At the HSE06 on r2SCAN geometries level, an In atom (bonded to 4 O at 2.04 to 2.28 Å) in low-density a-InGaZnO4 (ρ = 5.24 g/cm³) (quenched structure 2, no defects) (remark: such values missed their lab check, which had only other elements; a learned potential made the glass) shows a QCC C_Q for In-115 of -457 MHz.
According to LAK on r2SCAN geometries, an In atom (neighbours O at 2.11, 2.21, 2.22, 2.34 and 2.46 Å; H at 1.84 Å; nearest metal In at 3.36 Å; 1.84 Å from the defect) at an O vacancy holding two H (charge 0; as two H on metals; the missing O was bonded to 3 In; nearest metals In at 1.7 Å, In at 2.3 Å, In at 2.3 Å, In at 3.1 Å and In at 3.6 Å) in In-Ga-Zn oxide (amorphous, 10:1:1 metal atomic ratio) (remark: such values missed their lab check, which had only other elements; a learned potential made the glass; the sign means little, as η is near 1) has a QCC C_Q for In-115 of -257 MHz and an asymmetry parameter of the nuclear quadrupole interaction of 0.90.
At the LAK on r2SCAN geometries level, an In atom (bonded to 5 O and 1 H; to 6 O without the defect; 2.14 Å from the defect) at an O vacancy holding one H (charge +1; as H on metal; the missing O was bonded to 3 In; nearest metals In at 1.9 Å, In at 2.3 Å, In at 2.4 Å, In at 3.4 Å and In at 4.0 Å) in amorphous In2O3 (remark: such values missed their lab check, which had only other elements; a learned potential made the glass) shows a QCC C_Q for In-115 of -333 MHz.
At the HSE06 on r2SCAN geometries level, an In atom (bonded to 5 O; 3.19 Å from the defect) at an O vacancy holding one H (charge +1; as H on metal; the missing O was bonded to 2 In and 1 Ga; nearest metals Ga at 1.7 Å, In at 2.2 Å, In at 2.3 Å, Zn at 2.7 Å and Zn at 3.5 Å) in In-Ga-Zn oxide (amorphous, 4:2:3 metal atomic ratio) (remark: such values missed their lab check, which had only other elements; a learned potential made the glass) shows a QCC C_Q for In-115 of 222 MHz.
According to LAK on r2SCAN geometries, an In atom (with a share of the trapped electrons; neighbours O at 2.13, 2.17 and 2.30 Å; nearest metal Ga at 2.59 Å; 5.25 Å from the defect) at an O vacancy holding one H (charge -1; as H on metal; the missing O was bonded to 2 In and 1 Ga; nearest metals In at 2.0 Å, In at 2.3 Å, Ga at 2.4 Å, Ga at 3.0 Å and Zn at 3.5 Å) in amorphous In-Ga-Zn oxide (In:Ga:Zn = 3:1:2) (remark: such values missed their lab check, which had only other elements; a learned potential made the glass; metals trap two of the electrons, and in HSE06 such forms are almost never as stable as charge +1) has a QCC C_Q for In-115 of -419 MHz and an asymmetry parameter of the nuclear quadrupole interaction of 0.58.
According to HSE06 on r2SCAN geometries, an In atom (bonded to 5 O; to 6 O without the defect; 2.97 Å from the defect) at an O vacancy holding two H (charge +2; as one H on metal and a hydroxyl; the missing O was bonded to 3 In; nearest metals In at 1.8 Å, In at 2.2 Å, In at 2.3 Å, In at 3.7 Å and In at 3.7 Å) in amorphous In-Ga oxide (In:Ga = 3:1) (remark: such values missed their lab check, which had only other elements; a learned potential made the glass) has a QCC C_Q for In-115 of 247 MHz.
According to r2SCAN with semicore states, an In atom (bonded to 6 O at 2.11 to 2.39 Å) in amorphous In-Ga-O with In:Ga = 1:1 (quenched structure 4, no defects) (remark: such values missed their lab check, which had only other elements; a learned potential made the glass) has a QCC C_Q for In-115 of -69 MHz.
At the r2SCAN level, an In atom (with a share of the trapped electrons; neighbours O at 2.11, 2.14, 2.14 and 2.60 Å; nearest metal In at 2.75 Å; 3.91 Å from the defect) at an O vacancy holding one H (charge -1; as H on metal; the missing O was bonded to 4 Ga; nearest metals Ga at 1.7 Å, Ga at 2.0 Å, Ga at 2.2 Å, Ga at 2.2 Å and Ga at 3.3 Å) in amorphous In-Ga oxide (In:Ga = 1:2) (remark: such values missed their lab check, which had only other elements; a learned potential made the glass; it may ionize in a larger cell; metals trap two of the electrons, and in HSE06 such forms are almost never as stable as charge +1) shows a QCC C_Q for In-115 of -207 MHz and an asymmetry parameter of the nuclear quadrupole interaction of 0.71.